Simulation summary

compound & space group & case & method & remark & result \\
\hline
monoclinic HfO2 & P21/c & F on O's site next to N on O's site, charge +1, spin 1/2, on the O site with 3 Hf at a mean 2.08 Å and the O site with 3 Hf at a mean 2.08 Å, about C1 symmetry, nucleus: O with 3 Hf at 2.04 to 2.14 Å, 2.87 Å from the atom with the most spin & PBEsol on HSE06 geometries & this charge is never the stable one & isotropic ¹⁷O HFCC -5.90 MHz; anisotropic part b of the ¹⁷O hyperfine interaction (A∥ = a$_{iso}$ + 2b) -6.32 MHz; ¹⁷O NQCC -0.73 MHz; Voronoi spin population of the atom 0.041 electrons \\
alpha-quartz O$_{2}$Si & P3$_{2}$21 & Vac$_{Si}$, charge -1, spin 1/2, about C1 symmetry, nucleus: O with 1 O at 1.44 Å and 1 Si at 1.64 Å, 2.62 Å from the atom with the most spin & HSE06 & this charge is never the stable one & isotropic ¹⁷O HFCC -19.5 MHz; anisotropic part b of the ¹⁷O hyperfine interaction (A∥ = a$_{iso}$ + 2b) -8.32 MHz; ¹⁷O NQCC -15.9 MHz; electric field gradient asymmetry parameter 0.32; Voronoi spin population of the atom 0.044 electrons; s-projected spin magnetization within the atom's PAW sphere 0.003 electrons \\
GaInO$_{4}$Zn & P2/m & Vac$_{O}$-Vac$_{Zn}$ complex, Ga and Zn ordered in rows, charge +1, spin 1/2, on the O site with 2 Ga and 2 Zn at a mean 1.99 Å, about C1 symmetry, nucleus: O with 2 Ga at 1.84 Å and 1 Zn at 2.20 Å, 3.01 Å from the atom with the most spin & DD-PBE0 on HSE06 geometries & - & isotropic ¹⁷O HFCC -8.36 MHz; anisotropic part b of the ¹⁷O hyperfine interaction (A∥ = a$_{iso}$ + 2b) -7.66 MHz; ¹⁷O NQCC -4.69 MHz; Voronoi spin population of the atom 0.042 electrons \\
ordered Hf$_{0.5}$Zr$_{0.5}$O$_{2}$ & Pc & O$_{i}$-O$_{i}$ complex, polar orthorhombic phase, Hf and Zr in alternate (001) planes, charge -1, spin 1/2, about C1 symmetry, nucleus: O with 1 O at 2.01 Å, 2 Hf at 2.06 to 2.46 Å and 1 Zr at 2.10 Å, part of the defect and with the most spin & DD-PBE0 on HSE06 geometries & this charge is never the stable one & isotropic ¹⁷O HFCC -57.5 MHz; anisotropic part b of the ¹⁷O hyperfine interaction (A∥ = a$_{iso}$ + 2b) -88.8 MHz; ¹⁷O NQCC -8.15 MHz; Voronoi spin population of the atom 0.542 electrons \\
anatase O$_{2}$Ti & I4$_{1}$/amd & Cu$_{Ti}$, charge +2, spin 5/2, about Cs symmetry, nucleus: O with 1 Cu at 1.96 Å and 2 Ti at 2.10 to 2.32 Å, 1.96 Å from the atom with the most spin & DD-PBE0 on HSE06 geometries & a lower, rearranged state exists & isotropic ¹⁷O HFCC -18.3 MHz; anisotropic part b of the ¹⁷O hyperfine interaction (A∥ = a$_{iso}$ + 2b) -23.6 MHz; ¹⁷O NQCC -12.9 MHz; Voronoi spin population of the atom 1.004 electrons \\
α-quartz GeO$_{2}$ & P3$_{1}$21 & Vac$_{O}$-H$_{i}$ complex, charge 0, spin 1/2, about C1 symmetry, nucleus: O with 1 H at 0.98 Å and 2 Ge at 1.80 to 2.17 Å, 3.75 Å from the atom with the most spin & r²SCAN on HSE06 geometries & this charge is never the stable one; in a test radical the isotropic part was over 25% off the all-electron value & isotropic ¹⁷O HFCC -39.2 MHz; anisotropic part b of the ¹⁷O hyperfine interaction (A∥ = a$_{iso}$ + 2b) -2.46 MHz \\
β-Ga$_{2}$O$_{3}$ & C2/m & Mg$_{Ga}$-H$_{i}$ complex, charge +1, spin 1/2, on the Ga site with 6 O at a mean 2.00 Å, about C1 symmetry, nucleus: O with 3 Ga at 1.85 to 1.93 Å, 2.77 Å from the atom with the most spin & r²SCAN on HSE06 geometries & in a test radical the isotropic part was over 25% off the all-electron value & isotropic ¹⁷O HFCC -5.83 MHz; anisotropic part b of the ¹⁷O hyperfine interaction (A∥ = a$_{iso}$ + 2b) -7.97 MHz \\
corundum (Al$_{2}$O$_{3}$) & - & Al$_{i}$, charge 0, spin 1/2, about C3 symmetry, nucleus: O with 4 Al at 1.81 to 2.02 Å, 1.81 Å from the atom with the most spin, mean of 3 alike & r²SCAN on HSE06 geometries & the state is in doubt; in a test radical the isotropic part was over 25% off the all-electron value & isotropic ¹⁷O HFCC -81.1 MHz; anisotropic part b of the ¹⁷O hyperfine interaction (A∥ = a$_{iso}$ + 2b) -8.02 MHz \\
wurtzite ZnO & P63mc & Se on O's site, charge +1, spin 1/2, about C1 symmetry, nucleus: O with 4 Zn at 1.92 to 2.00 Å, 3.28 Å from the atom with the most spin & PBEsol on HSE06 geometries & rough, as it's sensitive to the k-mesh & isotropic ¹⁷O HFCC -1.12 MHz; anisotropic part b of the ¹⁷O hyperfine interaction (A∥ = a$_{iso}$ + 2b) -2.81 MHz \\
m-O$_{2}$Zr & - & Vac$_{O}$, charge +1, spin 1/2, on the O site with 3 Zr at a mean 2.09 Å, about C1 symmetry, nucleus: O with 4 Zr at 2.10 to 2.28 Å, 4.98 Å from the atom with the most spin & DD-PBE0 on HSE06 geometries & - & isotropic ¹⁷O HFCC -5.79 MHz; anisotropic part b of the ¹⁷O hyperfine interaction (A∥ = a$_{iso}$ + 2b) -1.26 MHz; Voronoi spin population of the atom 0.009 electrons \\
sinoite (N$_{2}$OSi$_{2}$) & - & Zn$_{Si}$, charge -1, spin 1/2, about C1 symmetry, nucleus: O with 2 Si at 1.62 to 1.63 Å, 2.71 Å from the atom with the most spin & PBEsol on HSE06 geometries & - & isotropic ¹⁷O HFCC -1.98 MHz; anisotropic part b of the ¹⁷O hyperfine interaction (A∥ = a$_{iso}$ + 2b) -3.86 MHz; ¹⁷O NQCC -5.05 MHz; Voronoi spin population of the atom 0.022 electrons \\
tetragonal O$_{3}$SrTi & - & Mg$_{Ti}$, charge -1, spin 1/2, about C1 symmetry, nucleus: O with 2 Ti at 1.98 to 2.11 Å and 3 Sr at 2.68 to 2.79 Å, 2.38 Å from the atom with the most spin & HSE06 & this charge is never the stable one; some of the distortion may be the host's own & isotropic ¹⁷O HFCC -44.8 MHz; anisotropic part b of the ¹⁷O hyperfine interaction (A∥ = a$_{iso}$ + 2b) -68.0 MHz; ¹⁷O NQCC -7.37 MHz; electric field gradient asymmetry parameter 0.31; Voronoi spin population of the atom 0.430 electrons; s-projected spin magnetization within the atom's PAW sphere 0.009 electrons \\